Computed values

hexagonal C9 Pr2 Si2 (0001) surface in No. 191
functional: r2SCAN+rVV10
specific surface energy: 0.25 J/m²

ScMo3B8 in Fmmm, (021) surface
functional: DFT (r2SCAN)
specific surface energy: 1.68 J/m²